Ti<sub>2</sub>MoZn (space group Fm-3m) / r²SCAN / reflectance trough wavelength 570 nm / dip reflectance 52 %